{"compound": "2-atom Cu cluster on TiN(111), with a full layer of O in the places of the next N, and H on one O in three", "system": "lowest form found, unreacted with the surface", "method": "PBEsol", "remark": "the same calculation in r2SCAN+rVV10 missed its lab check; the intact adatom is only metastable; an idealized termination", "binding energy per atom against isolated adatoms (positive if bound) [eV]": 0.69, "energy to detach one atom as an isolated adatom [eV]": 1.37}
{"compound": "In_4 cluster on the clean α-Al2O3(0001) surface", "system": "lowest form found, unreacted with the surface", "method": "PBEsol", "remark": "the same calculation in r2SCAN+rVV10 missed its lab check; the flat form isn't level", "binding energy per atom against isolated adatoms (positive if bound) [eV]": 0.58, "energy to detach one atom as an isolated adatom [eV]": 1.16, "binding energy per atom against free atoms (positive if bound) [eV]": 2.20, "energy to split into adsorbed clusters of 2 and 2 atoms [eV]": 0.65}
{"compound": "Ta_2 cluster on an h-BN monolayer", "system": "lowest form found, unreacted with the surface", "method": "PBEsol", "remark": "the same calculation in r2SCAN+rVV10 missed its lab check", "binding energy per atom against isolated adatoms (positive if bound) [eV]": 2.59, "energy to detach one atom as an isolated adatom [eV]": 5.17, "energy per atom relative to the bulk metal [eV]": 5.39, "binding energy per atom against free atoms (positive if bound) [eV]": 3.54}
{"compound": "adsorbed Sn cluster of size n = 6 on Mo(110)", "system": "lowest form found, unreacted with the surface", "method": "r2SCAN+rVV10", "remark": "this method missed its lab check; a larger cell may hold a lower, longer shape", "binding energy per atom against isolated adatoms (positive if bound) [eV]": 0.07, "energy to detach one atom as an isolated adatom [eV]": -0.06, "binding energy per atom against free atoms (positive if bound) [eV]": 4.72, "energy to split into adsorbed clusters of 4 and 2 atoms [eV]": -0.30, "energy to split into adsorbed clusters of 3 and 3 atoms [eV]": -0.28}
{"compound": "adsorbed Co cluster of size n = 5 on Ti(0001)", "system": "lowest form found, unreacted with the surface", "method": "RPBE", "remark": "the same calculation in r2SCAN+rVV10 missed its lab check; a larger cell may hold a lower, longer shape; the slab's magnetism may be an artefact; its magnetic state differs between methods", "binding energy per atom against isolated adatoms (positive if bound) [eV]": 0.08, "energy to detach one atom as an isolated adatom [eV]": 0.10, "energy per atom relative to the bulk metal [eV]": -0.05, "binding energy per atom against free atoms (positive if bound) [eV]": 4.40, "energy to split into adsorbed clusters of 3 and 2 atoms [eV]": 0.22}
{"compound": "adsorbed Pt cluster of size n = 2 on W(110)", "system": "lowest form found, unreacted with the surface", "method": "RPBE", "remark": "the same calculation in r2SCAN+rVV10 missed its lab check", "binding energy per atom against isolated adatoms (positive if bound) [eV]": -0.01, "energy to detach one atom as an isolated adatom [eV]": -0.03, "energy per atom relative to the bulk metal [eV]": -1.04, "binding energy per atom against free atoms (positive if bound) [eV]": 5.87}
{"compound": "a 5-atom W cluster on monolayer WSe2", "system": "lowest form found, unreacted with the surface", "method": "r2SCAN+rVV10", "remark": "this method missed its lab check; rests on an intact structure that is metastable against reacting with the surface", "binding energy per atom against isolated adatoms (positive if bound) [eV]": 3.31, "energy to detach one atom as an isolated adatom [eV]": 4.61, "energy to split into adsorbed clusters of 3 and 2 atoms [eV]": 6.43}
{"compound": "a 4-atom Ag cluster on bare InP(110)", "system": "lowest form found, unreacted with the surface", "method": "PBEsol", "remark": "the same calculation in r2SCAN+rVV10 missed its lab check; an atom lies within the surface", "binding energy per atom against isolated adatoms (positive if bound) [eV]": 0.57, "energy to detach one atom as an isolated adatom [eV]": 0.98, "energy per atom relative to the bulk metal [eV]": 0.57, "binding energy per atom against free atoms (positive if bound) [eV]": 2.52, "energy to split into adsorbed clusters of 2 and 2 atoms [eV]": 0.28}
{"compound": "adsorbed W cluster of size n = 4 on Ag(111)", "system": "lowest form found, unreacted with the surface", "method": "PBEsol", "remark": "the same calculation in r2SCAN+rVV10 missed its lab check", "binding energy per atom against isolated adatoms (positive if bound) [eV]": 3.19, "energy per atom relative to the bulk metal [eV]": 3.21, "binding energy per atom against free atoms (positive if bound) [eV]": 5.93, "energy to split into adsorbed clusters of 2 and 2 atoms [eV]": 4.24}
{"compound": "a 6-atom Ag cluster on Ru(0001), with a full layer of H in fcc hollows", "system": "lowest form found, unreacted with the surface", "method": "PBEsol", "remark": "the same calculation in r2SCAN+rVV10 missed its lab check", "binding energy per atom against isolated adatoms (positive if bound) [eV]": 0.42, "energy to detach one atom as an isolated adatom [eV]": 0.48, "energy per atom relative to the bulk metal [eV]": 0.70, "binding energy per atom against free atoms (positive if bound) [eV]": 2.39, "energy to split into adsorbed clusters of 4 and 2 atoms [eV]": 0.66, "energy to split into adsorbed clusters of 3 and 3 atoms [eV]": 0.60}
{"compound": "Ni_6/1T-HfS2 (monolayer)", "system": "lowest form found, unreacted with the surface", "method": "HSE06+D3(BJ)//r2SCAN+rVV10", "remark": "the same calculation in r2SCAN+rVV10 missed its lab check; a larger cell may hold a lower, longer shape; rests on an intact structure that is metastable against reacting with the surface; the flat form isn't level", "binding energy per atom against isolated adatoms (positive if bound) [eV]": -0.44, "binding energy per atom against free atoms (positive if bound) [eV]": 2.91, "energy to split into adsorbed clusters of 4 and 2 atoms [eV]": -0.29}
{"compound": "6-atom Co nanocluster on adsorbate-free beta-Si3N4(0001)", "system": "lowest form found, unreacted with the surface", "method": "HSE06+D3(BJ)//r2SCAN+rVV10", "remark": "the same calculation in r2SCAN+rVV10 missed its lab check; the program warned about an electronic state; the surface is metastable, as it has a lower form", "binding energy per atom against isolated adatoms (positive if bound) [eV]": -0.18, "binding energy per atom against free atoms (positive if bound) [eV]": 3.82, "energy to split into adsorbed clusters of 4 and 2 atoms [eV]": -0.16}
{"compound": "4-atom Ag cluster on the bare, p(2×2)-reconstructed Ge(100) surface with buckled dimers", "system": "lowest form found, unreacted with the surface", "method": "r2SCAN+rVV10", "remark": "this method missed its lab check; may include a change of the surface itself", "binding energy per atom against isolated adatoms (positive if bound) [eV]": 0.38}
{"compound": "Co_2 on α-cristobalite SiO2(101) with 4.9 F/nm²", "system": "lowest form found, unreacted with the surface", "method": "rev-vdW-DF2", "remark": "the same calculation in r2SCAN+rVV10 missed its lab check; the flat form isn't level", "binding energy per atom against isolated adatoms (positive if bound) [eV]": 1.44, "energy to detach one atom as an isolated adatom [eV]": 2.88, "energy per atom relative to the bulk metal [eV]": 3.58, "binding energy per atom against free atoms (positive if bound) [eV]": 1.59}
{"compound": "Sn_5 cluster on Si(111):H with each top-layer Si atom bonded to one H", "system": "lowest form found, unreacted with the surface", "method": "r2SCAN+rVV10", "remark": "this method missed its lab check; rests on an intact structure that is metastable against reacting with the surface", "binding energy per atom against isolated adatoms (positive if bound) [eV]": 1.77, "energy to detach one atom as an isolated adatom [eV]": 2.46, "binding energy per atom against free atoms (positive if bound) [eV]": 2.57, "energy to split into adsorbed clusters of 3 and 2 atoms [eV]": 3.50}
{"compound": "Rh_6/1T-PtSe2 (monolayer)", "system": "lowest form found, unreacted with the surface", "method": "rev-vdW-DF2", "remark": "the same calculation in r2SCAN+rVV10 missed its lab check; rests on an intact structure that is metastable against reacting with the surface", "binding energy per atom against isolated adatoms (positive if bound) [eV]": 0.83, "energy to detach one atom as an isolated adatom [eV]": 1.30, "energy per atom relative to the bulk metal [eV]": 1.90, "binding energy per atom against free atoms (positive if bound) [eV]": 4.21, "energy to split into adsorbed clusters of 3 and 3 atoms [eV]": 2.39}
{"compound": "adsorbed Ti cluster of size n = 6 on Al(111)", "system": "lowest form found, unreacted with the surface", "method": "RPBE", "remark": "the same calculation in r2SCAN+rVV10 missed its lab check; a larger cell may hold a lower, longer shape; rests on an intact structure that is metastable against reacting with the surface", "binding energy per atom against isolated adatoms (positive if bound) [eV]": 1.03, "energy to detach one atom as an isolated adatom [eV]": 1.23, "energy per atom relative to the bulk metal [eV]": 0.82, "binding energy per atom against free atoms (positive if bound) [eV]": 3.99, "energy to split into adsorbed clusters of 3 and 3 atoms [eV]": 0.76}
{"compound": "Ti_2 cluster on the clean ZrN(100) surface", "system": "lowest form found, unreacted with the surface", "method": "r2SCAN+rVV10", "remark": "this method missed its lab check", "binding energy per atom against isolated adatoms (positive if bound) [eV]": 0.51, "energy to detach one atom as an isolated adatom [eV]": 1.01, "energy per atom relative to the bulk metal [eV]": 1.21, "binding energy per atom against free atoms (positive if bound) [eV]": 3.67}
{"compound": "a 4-atom Pt cluster on Ir(111)", "system": "lowest form found, unreacted with the surface", "method": "PBEsol", "remark": "the same calculation in r2SCAN+rVV10 missed its lab check; a larger cell may hold a lower, longer shape", "binding energy per atom against isolated adatoms (positive if bound) [eV]": 0.40, "energy to detach one atom as an isolated adatom [eV]": 0.51, "energy per atom relative to the bulk metal [eV]": 0.62, "energy to split into adsorbed clusters of 2 and 2 atoms [eV]": 0.86}
{"compound": "a 4-atom Cu cluster on bare GaN(10-10)", "system": "lowest form found, unreacted with the surface", "method": "r2SCAN+rVV10", "remark": "this method missed its lab check; the flat form isn't level", "binding energy per atom against isolated adatoms (positive if bound) [eV]": 0.60, "energy to detach one atom as an isolated adatom [eV]": 0.71, "energy per atom relative to the bulk metal [eV]": 1.00, "binding energy per atom against free atoms (positive if bound) [eV]": 3.13, "energy to split into adsorbed clusters of 2 and 2 atoms [eV]": 1.01}
{"compound": "Ag_6 on single-layer MoS2", "system": "lowest form found, unreacted with the surface", "method": "rev-vdW-DF2", "remark": "the same calculation in r2SCAN+rVV10 missed its lab check", "binding energy per atom against isolated adatoms (positive if bound) [eV]": 1.04, "energy to detach one atom as an isolated adatom [eV]": 1.79, "energy per atom relative to the bulk metal [eV]": 1.02, "binding energy per atom against free atoms (positive if bound) [eV]": 1.75, "energy to split into adsorbed clusters of 4 and 2 atoms [eV]": 1.92, "energy to split into adsorbed clusters of 3 and 3 atoms [eV]": 2.11}
{"compound": "2-atom Cu cluster on bare Si0.5Ge0.5(100), with buckled dimers (p(2×2))", "system": "lowest form found, unreacted with the surface", "method": "HSE06+D3(BJ)//r2SCAN+rVV10", "remark": "the same calculation in r2SCAN+rVV10 missed its lab check; the program warned about an electronic state", "binding energy per atom against isolated adatoms (positive if bound) [eV]": 0.36, "energy to detach one atom as an isolated adatom [eV]": 0.72, "binding energy per atom against free atoms (positive if bound) [eV]": 2.91}
{"compound": "adsorbed Au cluster of size n = 2 on Cu(100)", "system": "lowest form found, unreacted with the surface", "method": "RPBE", "remark": "the same calculation in r2SCAN+rVV10 missed its lab check", "binding energy per atom against isolated adatoms (positive if bound) [eV]": 0.03, "energy to detach one atom as an isolated adatom [eV]": 0.06, "energy per atom relative to the bulk metal [eV]": -0.23, "binding energy per atom against free atoms (positive if bound) [eV]": 2.69}
{"compound": "2-atom Ru cluster on bare NiSi(010), in the setting Pnma, whose b is the shortest axis", "system": "lowest form found, including any reaction with the surface", "method": "r2SCAN+rVV10", "remark": "this method missed its lab check; it reacts with the surface, and a lower structure may well be missing; the thin slab distorts; the surface is metastable, as it has a lower form", "binding energy per atom against isolated adatoms (positive if bound) [eV]": -0.05, "energy per atom relative to the bulk metal [eV]": -0.30, "binding energy per atom against free atoms (positive if bound) [eV]": 6.97}
{"compound": "cluster of 2 Mo atoms on the clean W termination of WC(0001)", "system": "lowest form found, unreacted with the surface", "method": "PBEsol", "remark": "the same calculation in r2SCAN+rVV10 missed its lab check", "binding energy per atom against isolated adatoms (positive if bound) [eV]": 0.17, "energy to detach one atom as an isolated adatom [eV]": 0.34, "energy per atom relative to the bulk metal [eV]": 1.34, "binding energy per atom against free atoms (positive if bound) [eV]": 5.78}
{"compound": "a 4-atom Mo cluster on bare TaC(100)", "system": "lowest form found, unreacted with the surface", "method": "r2SCAN+rVV10", "remark": "this method missed its lab check", "binding energy per atom against isolated adatoms (positive if bound) [eV]": 1.61, "energy to detach one atom as an isolated adatom [eV]": 2.97, "energy per atom relative to the bulk metal [eV]": 1.37, "binding energy per atom against free atoms (positive if bound) [eV]": 4.61, "energy to split into adsorbed clusters of 2 and 2 atoms [eV]": 2.87}
{"compound": "Sb_5/graphene", "system": "lowest form found, unreacted with the surface", "method": "PBEsol", "remark": "the same calculation in r2SCAN+rVV10 missed its lab check", "binding energy per atom against isolated adatoms (positive if bound) [eV]": 2.44, "energy to detach one atom as an isolated adatom [eV]": 1.77, "binding energy per atom against free atoms (positive if bound) [eV]": 2.48, "energy to split into adsorbed clusters of 3 and 2 atoms [eV]": 2.57}
{"compound": "adsorbed nickel cluster of 2 atoms on clean monoclinic HfO2(-111)", "system": "lowest form found, unreacted with the surface", "method": "r2SCAN+rVV10", "remark": "this method missed its lab check; rests on an intact structure that is metastable against reacting with the surface", "binding energy per atom against isolated adatoms (positive if bound) [eV]": 0.74, "energy to detach one atom as an isolated adatom [eV]": 1.47}
{"compound": "clean Ta-terminated θ-TaN(0001) surface with an adsorbed Co_5 cluster", "system": "lowest form found, unreacted with the surface", "method": "PBEsol", "remark": "the same calculation in r2SCAN+rVV10 missed its lab check", "binding energy per atom against isolated adatoms (positive if bound) [eV]": 0.03, "energy to detach one atom as an isolated adatom [eV]": 0.14, "energy per atom relative to the bulk metal [eV]": 0.12, "binding energy per atom against free atoms (positive if bound) [eV]": 5.70, "energy to split into adsorbed clusters of 3 and 2 atoms [eV]": 0.22}
{"compound": "a 3-atom Ta cluster on 4H-SiC(0001), with one H on each top Si atom", "system": "lowest form found, including any reaction with the surface", "method": "r2SCAN+rVV10", "remark": "this method missed its lab check; it reacts with the surface, and a lower structure may well be missing", "binding energy per atom against isolated adatoms (positive if bound) [eV]": 1.89, "energy per atom relative to the bulk metal [eV]": 2.66, "binding energy per atom against free atoms (positive if bound) [eV]": 5.64}